First-principles data

We ran r2SCAN+rVV10 on Cd₂GeSiAs₄ in I4̄, tetragonal and found that its As c-axis RMS displacement at 298 K is 0.105 Å and its root mean square atomic displacement (As, ⊥ c, 298 K) is 0.097 Å.
We ran r2SCAN+rVV10 on V₄SiTe₄ in Pbam, orthorhombic and found that its square root of the a-axis mean-square displacement of V at 298 K is 0.086 Å, its root mean square displacement (RMSD) of V along the crystallographic b axis at 298 K is 0.088 Å, its V c-axis RMS displacement at 298 K is 0.081 Å, its square root of the a-axis mean-square displacement of Si at 298 K is 0.083 Å, its root mean square displacement (RMSD) of Si along the crystallographic b axis at 298 K is 0.083 Å and its Si c-axis RMS displacement at 298 K is 0.065 Å.
When Cs₃InO₃ in P2₁/c, monoclinic is calculated with r2SCAN+rVV10, the square root of the a-axis mean-square displacement of O at 298 K is 0.149 Å, the root mean square displacement (RMSD) of O along the crystallographic b axis at 298 K is 0.159 Å and the O c-axis RMS displacement at 298 K is 0.150 Å.
When ZnInAlO4 in Cmcm is calculated with r2SCAN meta-GGA, the square root of the a-axis mean-square displacement of Zn at 298 K is 0.103 Å, the root mean square displacement (RMSD) of Zn along the crystallographic b axis at 298 K is 0.072 Å, the Zn c-axis RMS displacement at 298 K is 0.075 Å, the square root of the a-axis mean-square displacement of In at 298 K is 0.070 Å, the root mean square displacement (RMSD) of In along the crystallographic b axis at 298 K is 0.063 Å and the In c-axis RMS displacement at 298 K is 0.058 Å.
When Sr₃Si₂B₆O₁₆ in P1̄, triclinic is calculated with r2SCAN meta-GGA, the square root of the a-axis mean-square displacement of B at 298 K is 0.071 Å, the root mean square displacement (RMSD) of B along the crystallographic b axis at 298 K is 0.072 Å, the B c-axis RMS displacement at 298 K is 0.069 Å, the square root of the a-axis mean-square displacement of O at 298 K is 0.080 Å, the root mean square displacement (RMSD) of O along the crystallographic b axis at 298 K is 0.086 Å and the O c-axis RMS displacement at 298 K is 0.082 Å.
We ran r2SCAN+rVV10 on NaB₃H₈ in Pmn2₁, orthorhombic and found that its square root of the a-axis mean-square displacement of Na at 298 K is 0.238 Å, its root mean square displacement (RMSD) of Na along the crystallographic b axis at 298 K is 0.173 Å, its Na c-axis RMS displacement at 298 K is 0.180 Å, its square root of the a-axis mean-square displacement of B at 298 K is 0.152 Å, its root mean square displacement (RMSD) of B along the crystallographic b axis at 298 K is 0.136 Å and its B c-axis RMS displacement at 298 K is 0.164 Å.
When CaMoSbO₆ in C2/c, monoclinic is calculated with r2SCAN+U, the square root of the a-axis mean-square displacement of Sb at 298 K is 0.068 Å, the root mean square displacement (RMSD) of Sb along the crystallographic b axis at 298 K is 0.076 Å, the Sb c-axis RMS displacement at 298 K is 0.085 Å, the square root of the a-axis mean-square displacement of O at 298 K is 0.091 Å, the root mean square displacement (RMSD) of O along the crystallographic b axis at 298 K is 0.095 Å and the O c-axis RMS displacement at 298 K is 0.093 Å.
We ran r2SCAN meta-GGA on YPt5Al2 in I4/mmm and found that its Y c-axis RMS displacement at 298 K is 0.064 Å, its root mean square atomic displacement (Y, ⊥ c, 298 K) is 0.067 Å, its Pt c-axis RMS displacement at 298 K is 0.071 Å, its root mean square atomic displacement (Pt, ⊥ c, 298 K) is 0.068 Å, its Al c-axis RMS displacement at 298 K is 0.076 Å and its root mean square atomic displacement (Al, ⊥ c, 298 K) is 0.070 Å.
We ran r2SCAN meta-GGA on MgNb₂O₆ in P2₁/c, monoclinic and found that its square root of the a-axis mean-square displacement of Mg at 298 K is 0.063 Å, its root mean square displacement (RMSD) of Mg along the crystallographic b axis at 298 K is 0.101 Å, its Mg c-axis RMS displacement at 298 K is 0.073 Å, its square root of the a-axis mean-square displacement of Nb at 298 K is 0.063 Å, its root mean square displacement (RMSD) of Nb along the crystallographic b axis at 298 K is 0.070 Å and its Nb c-axis RMS displacement at 298 K is 0.063 Å.
When Sr4TeS3 in R-3m is calculated with r2SCAN+rVV10, the Sr c-axis RMS displacement at 298 K is 0.094 Å, the root mean square atomic displacement (Sr, ⊥ c, 298 K) is 0.093 Å, the Te c-axis RMS displacement at 298 K is 0.091 Å, the root mean square atomic displacement (Te, ⊥ c, 298 K) is 0.096 Å, the S c-axis RMS displacement at 298 K is 0.095 Å and the root mean square atomic displacement (S, ⊥ c, 298 K) is 0.094 Å.
We ran r2SCAN+rVV10 on Rb2CuBr3 in Pnma and found that its square root of the a-axis mean-square displacement of Rb at 298 K is 0.155 Å, its root mean square displacement (RMSD) of Rb along the crystallographic b axis at 298 K is 0.161 Å, its Rb c-axis RMS displacement at 298 K is 0.158 Å, its square root of the a-axis mean-square displacement of Cu at 298 K is 0.166 Å, its root mean square displacement (RMSD) of Cu along the crystallographic b axis at 298 K is 0.187 Å and its Cu c-axis RMS displacement at 298 K is 0.173 Å.
We ran r2SCAN meta-GGA on SnGe2Si in I-42d and found that its Sn c-axis RMS displacement at 298 K is 0.093 Å, its root mean square atomic displacement (Sn, ⊥ c, 298 K) is 0.091 Å, its Ge c-axis RMS displacement at 298 K is 0.088 Å, its root mean square atomic displacement (Ge, ⊥ c, 298 K) is 0.089 Å, its Si c-axis RMS displacement at 298 K is 0.085 Å and its root mean square atomic displacement (Si, ⊥ c, 298 K) is 0.088 Å.
When Sr₂PdF₆ in Cmce, orthorhombic is calculated with r2SCAN meta-GGA, the square root of the a-axis mean-square displacement of Sr at 298 K is 0.091 Å, the root mean square displacement (RMSD) of Sr along the crystallographic b axis at 298 K is 0.087 Å, the Sr c-axis RMS displacement at 298 K is 0.087 Å, the square root of the a-axis mean-square displacement of Pd at 298 K is 0.077 Å, the root mean square displacement (RMSD) of Pd along the crystallographic b axis at 298 K is 0.091 Å and the Pd c-axis RMS displacement at 298 K is 0.091 Å.
When NaNiAsO₄ in R3̄, rhombohedral is calculated with r2SCAN+U, the Na c-axis RMS displacement at 298 K is 0.098 Å, the root mean square atomic displacement (Na, ⊥ c, 298 K) is 0.272 Å, the Ni c-axis RMS displacement at 298 K is 0.104 Å, the root mean square atomic displacement (Ni, ⊥ c, 298 K) is 0.070 Å, the As c-axis RMS displacement at 298 K is 0.073 Å and the root mean square atomic displacement (As, ⊥ c, 298 K) is 0.077 Å.
We ran r2SCAN meta-GGA on Chevrel-phase SrMo₆S₈ and found that its Sr c-axis RMS displacement at 298 K is 0.077 Å, its root mean square atomic displacement (Sr, ⊥ c, 298 K) is 0.157 Å, its Mo c-axis RMS displacement at 298 K is 0.073 Å, its root mean square atomic displacement (Mo, ⊥ c, 298 K) is 0.087 Å, its S c-axis RMS displacement at 298 K is 0.089 Å and its root mean square atomic displacement (S, ⊥ c, 298 K) is 0.106 Å.
We ran r2SCAN meta-GGA on Ca₅Ge₃O₁₁ in P1̄, triclinic and found that its square root of the a-axis mean-square displacement of Ca at 298 K is 0.093 Å, its root mean square displacement (RMSD) of Ca along the crystallographic b axis at 298 K is 0.090 Å, its Ca c-axis RMS displacement at 298 K is 0.093 Å, its square root of the a-axis mean-square displacement of Ge at 298 K is 0.075 Å, its root mean square displacement (RMSD) of Ge along the crystallographic b axis at 298 K is 0.074 Å and its Ge c-axis RMS displacement at 298 K is 0.069 Å.